First-principles data

| crystal | method | crystallographic density D$_x$ [g cm⁻³] | cohesion energy [eV atom⁻¹] | D(E$_F$) [per eV per atom] | measured |
|---|---|---|---|---|---|
| CsCl-type ScRu | r²SCAN+rVV10 | 7.52 | 6.00 | 0.758 | density 7.4 g/cm³ (B2) |